First-principles data

| Crystal | Space group | Functional | Result |
|---|---|---|---|
| RuSb<sub>2</sub>Te | Immm | r2SCAN+rVV10 | states at the Fermi level 0.058 per eV per atom |
| AuCs<sub>2</sub>Se<sub>4</sub>Ta | Fddd | r2SCAN+rVV10 | energy above hull 8 meV/atom; cohesive energy 4.14 eV/atom; density 5.91 g/cm³; formation energy with spin-orbit coupling -1.072 eV/atom |
| Ge<sub>2</sub>RhV<sub>5</sub> | P-4m2 | r2SCAN | states at the Fermi level per eV per atom of its element (V 3d) 1.01; states at the Fermi level per eV per atom of its element (Rh 4d) 0.47; states at the Fermi level per eV per atom of its element (Ge 4s) 0.011; states at the Fermi level per eV per atom of its element (Ge 4p) 0.10 |
| As<sub>2</sub>YbZn<sub>2</sub> | P-3m1 | r2SCAN | mean Bader charge (Yb) 1.45 e; mean Bader charge (Zn) 0.55 e; mean Bader charge (As) -1.27 e |